crystal  symmetry  method  result
ScGaS2  R-3m  r²SCAN  density 3.54 g/cm³; cohesive energy 4.60 eV/atom
MgTiRuPt  F-43m  r²SCAN  net moment 0.0 μB per atom
CdZn2Sn3N6  I-4  r²SCAN  electronic permittivity by r2SCAN 9.21
Ba2Ti3TaAs4O2  Pmma  r²SCAN  density 6.29 g/cm³; energy above competing phases 55 meV/atom; cohesive energy 5.29 eV/atom; states at Fermi level 0.28 per eV per atom